ReCl₃ (rhenium trichloride) in No. 166
functional: optB86b-vdW
calculated band gap: 0.9 eV